Computed values

Within GAM, Hf8 Zn1 (No. 139) (at 3 GPa) is found to have a computed band gap of 0.00 eV.
In4TeSeS2 (P1) was studied in r2SCAN+D3(BJ), where its computed band gap equals 1.05 eV.
Within GGA-PBEsol, Co3 Fe1 Zn4 (No. 123) (+1.5% biaxial strain in the (001) plane) is found to have a computed band gap of 0.00 eV.
Cl4 I2 Rb2 Te1 (No. 87) was studied in DFT-LDA, where its computed band gap equals 1.86 eV.
Within MS1, Ir3 Mo1 Ti4 (No. 139) (on the lattice of Hf4MoIr3) is found to have a computed band gap of 0.00 eV.
Hf3Ti3CoSeS (P-6) (+1.6% biaxial strain in the (0001) plane, other dimensions held) was studied in TM, where its computed band gap equals 0.00 eV.
Within GGA-PBEsol, Ba2 Bi1 In1 O6 (No. 123) (P4/mmm order with 33% unlike pairs) is found to have a computed band gap of 0.00 eV.
Nb2 O8 Pb3 (No. 166) (on the lattice of Ba3Nb2O8) was studied in optB88-vdW, where its computed band gap equals 3.19 eV. When unstrained Nb2 O8 Pb3 (phase not stated) is measured, the band gap is 2.72 eV.
Within optB88-vdW, ordered K$_{0.5}$Li$_{0.5}$Sn$_{2}$Br$_{5}$ (No. 97) is found to have a computed band gap of 2.33 eV.
Within HSEsol, C6 Si3 Ta2 Ti1 (No. 156) is found to have a computed band gap of 0.00 eV.
Al1 B3 P4 (No. 38) was studied in r²SCAN, where its computed band gap equals 0.69 eV.
La2 O5 Se1 (No. 39) was studied in HSE06+D3(BJ), where its computed band gap equals 4.85 eV.
Within vdW-DF3-opt1, Ba1 Pb1 Se4 Ti1 (No. 11) is found to have a computed band gap of 1.72 eV.
Zr4ZnC2Bi (P-6m2) (+2% biaxial strain in the (10-10) plane) was studied in HSE, where its computed band gap equals 0.00 eV.
Ca1 Ni1 Sn1 (No. 129) was studied in DFT-LDA, where its computed band gap equals 0.00 eV.
Within WC, Mo1 Ni1 Ru2 (No. 123) (+1.6% uniaxial strain along [100]) is found to have a computed band gap of 0.00 eV.